Calculated properties

## inward diffusion of O at the Si-terminated tetragonal WSi2(112) surface, 1.2 O atoms/nm², from its most stable site on the surface to that up to 2.15 Å deep
RPBE + harmonic transition-state theory on rescaled rev-vdW-DF2 geometries and vibrations results
remark: not checked against measurements
log10 of the rate constant in s⁻¹ (200 °C): -18.5
log10 of the rate constant in s⁻¹ (300 °C): -13.0
log10 of the rate constant in s⁻¹ (400 °C): -9.1

## NiCl2(10-14) facet, reaction Ni(CO)* + CO(g) → Ni(CO)2* at a top Ni atom (originally bonded to 5 Cl), 1.44 nm² surface cell
RPBE//r2SCAN+rVV10 results
remark: not checked against measurements
reaction energy of the ligand's uptake: 0.51 eV

## clean monoclinic ZrO2(-111) slab, B atom (in B2H6; bonded to 4 H, and to Zr of the surface) of reacted B2H6 (rearranged), adsorbed at an areal density of 0.75/nm²
r2SCAN on r2SCAN+rVV10 geometries results
remark: other products may be lower
Bader charge of B (ground state): 1.75 e
Bader charge of B (with the core hole, counting its charge): -0.04 e
adsorbate's gain of Bader electrons with the core hole (which overstates the charge transfer): 0.23

## unimolecular decomposition of NiI(NH2)(g) to Ni(NH2)(g) and I(g)
B2GP-PLYP-D3(BJ)//ωB97X-D3(BJ) results
remark: not checked against measurements; spin-contaminated; an electronic state is unsure
bond dissociation energy at 0 K: 3.46 eV

## gas-phase reaction Zr(SiH3)4 → Zr(SiH3)3 + SiH3
CCSD(T)//PBE0-D3(BJ) results
remark: not checked against measurements
bond dissociation enthalpy at 298 K: 228.7 kJ/mol

## gas-phase reaction Zr(NMe2)(OH)3 → Zr(NMe2)(OH)2 + OH
a collision-limit estimate on r2SCAN-D4//PBE0-D3(BJ) results
remark: not checked against measurements
log10 of an upper bound on the high-pressure rate constant in s⁻¹ (200 °C): -38.5
log10 of an upper bound on the high-pressure rate constant in s⁻¹ (300 °C): -28.9
log10 of an upper bound on the high-pressure rate constant in s⁻¹ (400 °C): -22.1

## layered hexagonal (held flat) Al0.75Sc0.25N with La on 8.33% of the cation sites, clamped to the wurtzite phase's (0001) plane at -1% biaxial strain, one quasi-random Al32Sc12La4N48 cell
DFT-r2SCAN results
remark: the same calculation in HSE06 missed its lab check
calculated band gap (counting any defect levels): 1.9 eV

## SiCl2OC(CH3)(CHC(CH3)(O))* → SiClOC(CH3)(CHC(CH3)(O))* + Cl* on Si-terminated NiSi2(111)
optB88-vdW//rev-vdW-DF2 results
remark: the same calculation in rev-vdW-DF2 missed its lab check
activation barrier from the adsorbed reactant: 0.72 eV

## single Si-for-Cu substitution in the uppermost atomic plane of Cu(111)
rev-vdW-DF2 results
height of Si above the clean surface's top atoms: 0.04 Å
displacement of Si from the lattice site: 0.04 Å
distance from Si to the nearest Cu: 2.53 Å
Bader charge of Si: 0.04 e
largest displacement of a host atom: 0.03 Å

## GaN (gallium(III) nitride) (P63mc), wurtzite phase, under pure shear stress on the (10-11) plane in the [-12-10] direction
DFT-r2SCAN results
remark: on a k-mesh that may miss the band edges
calculated band gap (at 35% shear strain): 1.26 eV

## InGaZnO4 (P2/m), Ir on Ga's site, with its cations ordered, net spin 1 μB at charge +1 and 2 μB at charge 0
DD-r2SCAN results
remark: a lower electronic state was found; such values missed their lab check
relaxation energy (charge +1, from the geometry of charge 0): 1.23 eV
Huang Rhys factor (charge +1, from the geometry of charge 0): 26
effective phonon energy (charge +1, along the +1/0 configuration coordinate): 45 meV
relaxation energy (charge 0, from the geometry of charge +1): 1.24 eV
Huang Rhys factor (charge 0, from the geometry of charge +1): 31
effective phonon energy (charge 0, along the +1/0 configuration coordinate): 36 meV

## indium zinc oxide (amorphous, 1 In per 2 Zn), nearest metal to an H on metal at interstitial H (charge -1)
HSE06 ΔSCF on r2SCAN geometries results
remark: not checked against measurements; a learned potential made the glass; without the cell's charged background, about 0.2 eV higher per unit of positive charge; some sites may ionize in a larger cell; some sites aren't minima in HSE06; some sites include a lasting rearrangement of the glass; most sites probably have a lower form
core-level Zn 2p binding-energy shift (relative to its element's mean in the defect-free film, mean over 7 sites where that is Zn): 0.04 eV
core-level Zn 2p binding-energy shift (relative to its element's mean in the defect-free film, lowest of 7 sites where that is Zn): -0.44 eV
core-level Zn 2p binding-energy shift (relative to its element's mean in the defect-free film, highest of 7 sites where that is Zn): 0.26 eV

## bixbyite (Ia-3) Y2O3 with a hydroxylated (111) face carrying bridging OH at an areal density of 3.1 nm⁻², surface Y atom (bonded to 5 O, and to O of the adsorbate; 1.3 Å below the adsorbate-free surface's top heavy atom; one of 2 alike) beside the adsorbed product of the step O-H* + MoO2Cl2 → O-MoO2Cl* + HCl, adsorbed at an areal density of 0.52/nm²
PBEsol ΔSCF on r2SCAN+rVV10 geometries results
remark: its lab check passed, but had no case like this; its calibration, in a metal, may not carry over; the product may have lower forms; less sure for a transition metal in a compound
core-level Y 3d5/2 binding energy (from the vacuum level of the adsorbate-free surface, calibrated to one measured line): 160.03 eV

## gas-phase reaction e + NbO2Cl → NbO2 + Cl⁺ + 2e
PBE0-D3(BJ)//ωB97X-D3(BJ) results
remark: not checked against measurements
thermochemical threshold energy at 0 K: 17.64 eV

## the gas-phase reaction P(OiPr)3 → PH(OiPr)2 + Me2CO
PBE0-D3(BJ) results
remark: not checked against measurements
reaction enthalpy at 298 K: 122.8 kJ/mol
reaction entropy at 298 K and 1 bar: 195 J/(mol K)

## gadolinium- and gallium-doped Pca2_1 Hf0.5Zr0.5O2 with the two dopants on 6.25% and 6.25% of the cation sites respectively and 3.12% of the O sites vacant for charge compensation, zero stress, one Hf14Zr14Gd2Ga2O62 special quasirandom structure (SQS)
r2SCAN+rVV10 results
remark: not checked against measurements
mean optical permittivity: 4.77

## an O vacancy with added N near the interface of amorphous Al2O3 on amorphous InGa3Zn2O8, 1.2 Å into the amorphous Al2O3 from interface 1
DFT-r2SCAN results
remark: one site in one model; a nearby site is lower; a lower state of another sort isn't counted; includes a wider rearrangement of the stack; a lower structure may be missing; not checked against measurements
binding energy (positive if bound) relative to a free N atom (Fermi level at the VBM of amorphous InGa3Zn2O8): 1.81 eV
binding energy (positive if bound) relative to a free N atom (Fermi level at mid-gap of amorphous InGa3Zn2O8): 2.66 eV
binding energy (positive if bound) relative to a free N atom (Fermi level at the CBM of amorphous InGa3Zn2O8): 4.91 eV

## gaseous WI3⁺, triplet, cation of: tungsten triiodide
B2GP-PLYP-D3(BJ)//ωB97X-D3(BJ) results
remark: the singlet is spin-contaminated, so the true gap may differ much; a ground state's spin is unsure
electronic energy of the singlet relative to the triplet: 0.13 eV

## RuAl (ruthenium monoaluminide) (Pm-3m), neutral point defect V_Al, reconstructed geometry, one Ru leaves its site to form an antisite Ru_Al, μ_Al = μ(pure Al)
RPBE on rescaled r2SCAN geometries results
remark: not checked against measurements
formation energy: 3.5 eV

## Si36F8O68 model of FSG (SiOF) containing 7 atom % F, one NH3 molecule, most favorable site in one cell, center to nearest glass atom 2.32 Å before insertion, shortest contact after insertion 2.00 Å for H–F
r2SCAN on r2SCAN+rVV10 geometries results
remark: not checked against measurements; the glass is a bond-switching model
solution energy (from the free gas, negative if bound): -0.39 eV

## diamond cubic Si (Fd-3m), Sn on Si's site next to interstitial C, charge 0, Cs symmetry
RPBE at r2SCAN's lattice results
mean distance from C to 3 Si neighbours (for the defect's C, 64-site cell, one k-point): 1.779 Å

## amorphous indium gallium zinc oxide with an atomic ratio of In:Ga:Zn = 1:3:2, O atom (bonded to 1 In, 1 Ga and 2 Zn; 3.57 Å from the defect) at interstitial H (charge -1; as a hydroxyl; nearest metals Zn at 2.4 Å, In at 2.7 Å, In at 2.8 Å, Ga at 2.8 Å and Ga at 3.0 Å)
HSE06 on r2SCAN geometries results
remark: such values missed their lab check; a learned potential made the glass; it may ionize in a larger cell; metals trap two of the electrons, and in HSE06 such forms are almost never as stable as charge +1; the sign means little, as η is near 1
quadrupole coupling C_Q of ¹⁷O: -2.42 MHz

## wurtzite AlN with Sc on 33.3% of the cation sites, (0001) film at +1% biaxial strain, one quasi-random Al32Sc16N48 cell
DFT-PBEsol results
remark: not checked against measurements
longitudinal sound speed along c at open circuit: 8.31 km/s

## amorphous indium gallium zinc oxide with an atomic ratio of In:Ga:Zn = 4:2:3, O atom (bonded to 2 In and 2 Zn; 2.77 Å from the defect) at interstitial H (charge -1; as H on metal; nearest metals In at 1.8 Å, Zn at 2.3 Å, In at 2.8 Å, Zn at 3.0 Å and Zn at 3.1 Å)
DFT-r2SCAN results
remark: such values missed their lab check; a learned potential made the glass; usually not the lowest form at this charge; the sign means little, as η is near 1
quadrupole coupling C_Q of ¹⁷O: 1.72 MHz
field-gradient asymmetry η: 0.98